DD-PBE0 gives tetragonal Cs<sub>2</sub>Mg<sub>2</sub>PAs [P4mm, no. 99] a calculated E<sub>g</sub> of 2.05 eV.
TPSSh predicts that monoclinic Y<sub>3</sub>Sc<sub>2</sub>InN<sub>6</sub> [C2/m, no. 12] (+3.6% uniaxial strain along [010]) has a calculated E<sub>g</sub> of 1.31 eV.
HSE06 predicts that Ba4SbBiO [I4mm] has a calculated E<sub>g</sub> of 1.14 eV.
HSE06 predicts that cubic Ba<sub>2</sub>P [Fm-3m, no. 225] has a calculated E<sub>g</sub> of 0.00 eV.
HISS gives monoclinic ScSb<sub>3</sub>STe<sub>5</sub> [Pm, no. 6] a calculated E<sub>g</sub> of 0.80 eV.
HSE06 gives tetragonal lead(II) titanate [P4mm, no. 99] (+2.25% shear strain between [001] and [100]) a calculated E<sub>g</sub> of 3.06 eV.
GLLB-SC gives trigonal SrCa<sub>2</sub>F<sub>6</sub> [P-31m, no. 162] (+1.6% biaxial strain in the (0001) plane, other dimensions held) a calculated E<sub>g</sub> of 12.67 eV.
HISS predicts that tetragonal YTa<sub>2</sub>Si<sub>2</sub>C [P4/mmm, no. 123] has a calculated E<sub>g</sub> of 0.00 eV.
MS2 predicts that trigonal KNaAsH [P3m1, no. 156] has a calculated E<sub>g</sub> of 1.14 eV.
HSE06 gives trigonal CsInW<sub>2</sub>O<sub>8</sub> [P-3m1, no. 164] (-3% biaxial strain in the (10-10) plane, other dimensions held) a calculated E<sub>g</sub> of 6.33 eV.
DD-r2SCANH predicts that monoclinic CsLiMgO<sub>2</sub> [C2/m, no. 12] has a calculated E<sub>g</sub> of 6.46 eV.
HSE06 predicts that tetragonal Mg<sub>2</sub>Y<sub>2</sub>Ag<sub>3</sub>Au [I4mm, no. 107] has a calculated E<sub>g</sub> of 0.00 eV.
WC predicts that cubic Ti<sub>3</sub>Ag [Pm-3n, no. 223] (-3% biaxial strain in the (001) plane, other dimensions held) has a calculated E<sub>g</sub> of 0.00 eV.
HSE06 gives Li3NbS4 [P-43m] a calculated E<sub>g</sub> of 3.81 eV.
HSE12 predicts that ZrMo5C6 [P4/mmm] has a calculated E<sub>g</sub> of 0.00 eV.
PBEsol gives tetragonal SnGeO<sub>4</sub> [I-4m2, no. 119] (-0.8% biaxial strain in the (001) plane) a calculated E<sub>g</sub> of 1.26 eV.